transition-state theory on r2SCAN+rVV10 run on hydroxylated monoclinic HfO₂(1̄11) surface with 2.3 terminal and 2.3 bridging OH groups per nm², reaction C4H9S* + H* → BuSH at a full inhibitor layer of butanethiol (bound by BuSH + OH* → C4H9S* + H2O; 3.8 per nm²), 1.31 nm² cell (remark: this method missed its lab check on layers' densities and losses; the saddle may be that of another motion) finished: Arrhenius activation energy in the forward direction at 250 °C = 0.84 eV, common logarithm of the preexponential factor (in s⁻¹) of the forward rate constant at 250 °C = 13.2, log10 of the forward rate constant in s⁻¹ at 250 °C = 5.1, common logarithm of the rate coefficient for the reverse process (per second) at 250 °C = 10.7
transition-state theory on r2SCAN+rVV10 run on clean Cu(110) surface, reaction C5H14NSi* → CH2* + C4H12NSi* at a full inhibitor layer of (dimethylamino)trimethylsilane (bound by SiMe3(NMe2) → SiC5H14N* + ½ H2; 1.9 per nm²), 1.08 nm² cell (remark: this method missed its lab check on layers' densities and losses; the saddle may be that of another motion; with estimated vibrations) finished: Arrhenius activation energy in the forward direction at 250 °C = 1.38 eV, common logarithm of the preexponential factor (in s⁻¹) of the forward rate constant at 250 °C = 13.6, log10 of the forward rate constant in s⁻¹ at 250 °C = 0.2, log₁₀ of the forward reaction rate per surface site (s⁻¹) at 250 °C, back reaction ignored = 0.2
transition-state theory on r2SCAN+rVV10 run on clean Co(0001) surface, reaction C2H5O* → C2H4O + H* at a full inhibitor layer of ethanol (bound by EtOH → C2H5O* + ½ H2; 5.4 per nm²), 1.47 nm² cell (remark: this method missed its lab check on layers' densities and losses) finished: Arrhenius activation energy in the forward direction at 250 °C = 0.83 eV, common logarithm of the preexponential factor (in s⁻¹) of the forward rate constant at 250 °C = 13.1, log10 of the forward rate constant in s⁻¹ at 250 °C = 5.1, common logarithm of the rate coefficient for the reverse process (per second) at 250 °C = 11.7
transition-state theory on rev-vdW-DF2//r2SCAN+rVV10 run on bare W(110), reaction C5H14NSi* → CH2* + C4H12NSi* at a full inhibitor layer of (dimethylamino)trimethylsilane (bound by SiMe3(NMe2) → SiC5H14N* + ½ H2; 2.0 per nm²), 1.48 nm² cell (remark: r2SCAN+rVV10 missed its lab check on layers' densities and losses; with estimated vibrations) finished: Arrhenius activation energy in the forward direction at 250 °C = 0.17 eV, log10 of the forward rate constant in s⁻¹ at 250 °C = 10.9, log₁₀ of the forward reaction rate per surface site (s⁻¹) at 250 °C, back reaction ignored = 10.9
transition-state theory on r2SCAN+rVV10 run on bare TiSi₂(001) in the C54 phase, reaction C4H12NSi* → CH3* + C3H9NSi* at a full inhibitor layer of bis(dimethylamino)dimethylsilane (bound by SiMe2(NMe2)2 → SiC4H12N* + C2H6N*; 1.3 per nm²), 1.57 nm² cell (remark: this method missed its lab check on layers' densities and losses; the slab has a lower form; with estimated vibrations) finished: Arrhenius activation energy in the forward direction at 250 °C = 0.98 eV, common logarithm of the preexponential factor (in s⁻¹) of the forward rate constant at 250 °C = 12.9, log10 of the forward rate constant in s⁻¹ at 250 °C = 3.4, log₁₀ of the forward reaction rate per surface site (s⁻¹) at 250 °C, back reaction ignored = 3.4
transition-state theory on optB88-vdW//r2SCAN+rVV10 run on clean Ru(0001) surface, reaction C3H4F3S* → C3H4F3* + S* at a full inhibitor layer of CF3C2H4SH (bound by CF3C2H4SH → C3H4SF3* + ½ H2; 5.7 per nm²), 1.57 nm² cell (remark: r2SCAN+rVV10 missed its lab check on layers' densities and losses; with estimated vibrations) finished: Arrhenius activation energy in the forward direction at 250 °C = 0.76 eV, log10 of the forward rate constant in s⁻¹ at 250 °C = 5.8, log₁₀ of the forward reaction rate per surface site (s⁻¹) at 250 °C, back reaction ignored = 5.8
transition-state theory on rev-vdW-DF2//r2SCAN+rVV10 run on Co native oxide surface model: wurtzite CoO(0001), 5.7 OH/nm², all bridging, reaction C2H5O* → C2H4O + H* at a full inhibitor layer of ethanol (bound by EtOH + OH* → C2H5O* + H2O; 5.7 per nm²), 1.40 nm² cell (remark: r2SCAN+rVV10 missed its lab check on layers' densities and losses; an unconfirmed saddle; the saddle may be that of another motion; this method nearly closes the oxide's gap; with estimated vibrations) finished: Arrhenius activation energy in the forward direction at 250 °C = 1.07 eV, log10 of the forward rate constant in s⁻¹ at 250 °C = 3.2, common logarithm of the rate coefficient for the reverse process (per second) at 250 °C = 10.2
transition-state theory on rev-vdW-DF2//r2SCAN+rVV10 run on pristine (100) surface of TiN, reaction 2 C8H17S* → C16H34S* + S* at a full inhibitor layer of 1-octanethiol (bound by OctSH → C8H17S* + ½ H2; 5.6 per nm²), 1.78 nm² cell (remark: r2SCAN+rVV10 missed its lab check on layers' densities and losses; a higher saddle may lie on the way; with estimated vibrations) finished: Arrhenius activation energy in the forward direction at 250 °C = 1.82 eV, log10 of the forward rate constant in s⁻¹ at 250 °C = -4.0, log₁₀ of the forward reaction rate per surface site (s⁻¹) at 250 °C, back reaction ignored = -4.0